DFT results

[r2SCAN+D3(BJ)] Ga2PbBr6 (gallium lead bromide) (R3, rhombohedral), (0001) biaxial strain, ε = -4.5%: lowest optical phonon at the zone centre (negative if imaginary) = 16.49 cm⁻¹
[DFT-HSE06] intermetallic Zr3NiCu2Al3 (P-62m, hexagonal): density of states within about 0.2 eV of the Fermi level = 0.293 states/eV per atom, shear modulus (Hill average) = 76.99 GPa, Young's modulus (Hill average) = 193.7 GPa, elastic constant C11 = 221.3 GPa, elastic constant C12 = 81.00 GPa, elastic constant C13 = 102.3 GPa
[DFT-PBEsol] intermetallic TaNiCu (P-6m2, hexagonal): elastic Debye temperature = 356.0 K
[HSEsol] cesium azide (R-3m, rhombohedral): calculated smallest direct gap = 5.418 eV
[DFT-r2SCAN] ordered Cd0.4Zn0.6O (R3m, rhombohedral): volume = 13 Å³ per atom
[DFT-HSE06] BaMgTl2Cl6 (barium magnesium thallium chloride) (R-3, rhombohedral): lowest optical phonon at the zone centre (negative if imaginary) = 36.04 cm⁻¹
[DFT-r2SCAN] Cd2AuAgCs2Se4 (C2/m, monoclinic): mean electronic relative permittivity = 5.030, long-wavelength refractive index (mean over directions) = 2.243
[DFT-PBEsol] ordered Mg0.25Cd0.25Zn0.5 (Cmmm, orthorhombic): longitudinal speed of sound in a polycrystal = 3.613 km/s, transverse speed of sound in a polycrystal = 1.618 km/s, elastic Debye temperature = 209.1 K